Simulation summary

vacuum-separated HfO2 (111) slab containing 5 cation layers and constructed from the monoclinic structure (space group P21/c), 1×2 cell, bare; r2SCAN+rVV10 (remark: not checked against measurements); ⟨dM–O⟩ for surface μ_2-O: 1.99 angstrom; mean Bader charge qB of μ_2-O at the surface: -1.26 e; ⟨dM–O⟩ for surface μ_3-O: 2.14 angstrom; mean Bader charge qB of μ_3-O at the surface: -1.33 e; ⟨dM–O⟩ for surface μ_4-O: 2.20 angstrom; mean Bader charge qB of μ_4-O at the surface: -1.34 e